Computed values

[scalar-relativistic CCSD(T)] an isolated pair of neutral Na and P atoms, lowest electronic state found, relative to the separate atoms (remark: not checked against measurements): interaction energy (0.8 Å apart) = 96.85 eV, interaction energy (0.9 Å apart) = 61.00 eV, interaction energy (1 Å apart) = 40.14 eV, interaction energy (1.1 Å apart) = 27.45 eV, interaction energy (1.2 Å apart) = 19.39 eV, interaction energy (1.3 Å apart) = 14.02 eV
[scalar-relativistic Hartree-Fock] isolated neutral He–Xe diatomic system, lowest electronic state found, relative to the separate atoms (remark: the same calculation in r2SCAN missed its lab check on noble gases' repulsion below 80 eV): interaction energy (0.1 Å apart) = 7223.2 eV, interaction energy (0.125 Å apart) = 5006.1 eV, interaction energy (0.15 Å apart) = 3672.1 eV, interaction energy (0.2 Å apart) = 2200.5 eV, interaction energy (0.25 Å apart) = 1416.3 eV, interaction energy (0.3 Å apart) = 949.6 eV